Computed values

HSE06 hybrid DFT run on Ba1 In2 P2 in P6₃/mmc finished: calculated Eg = 0.74 eV
GFN1-xTB (tight binding) run on ordered Ge₀.₁₂₅Si₀.₈₇₅ in P4̄3m, -1.2% uniaxial strain along [111] finished: V/N = 22.1 Å3/atom
r2SCAN meta-GGA run on Ca1 Sr2 Zn1 in P4mm (remark: doubtful) finished: electronic mean free path ℓ at 300 K = 8.944 nm
HSE06 hybrid DFT run on MgScRuCu in F-43m finished: calculated Eg = 0.00 eV
MACE-MPA-0 (machine-learned potential) run on Pt1 Si1 Ti1 in F4̄3m, at 6 GPa finished: V/N = 16.6 Å3/atom
HSE06 hybrid DFT run on Ag3 In1 in I4/mmm finished: calculated Eg = 0.00 eV
r2SCAN meta-GGA run on ordered PbGe₃.₅Si₀.₅ in Cm finished: crystallographic density Dx = 6.132 g cm⁻³, mean nearest-neighbour (NN) spacing = 2.489 Å, unit-cell parameter a = 21.77 Å, length of lattice vector b = 4.155 Å, unit cell dimension c = 5.913 Å, lattice parameter β (conventional cell) = 105.7 degrees
optPBE-vdW run on Fe3 Pb1 Sn2 in P6/mmm (remark: not the ground state) finished: formation energy from the elements = 0.14 eV/atom